Q: What does the study of adsorption in HSE06+D4 (starting from r²SCAN+rVV10's structures) give for the (110) surface of BeTe (F-43m) (slab: large)?
A: The E_ads of NH3 (HSE06+D4) is -1.73 eV.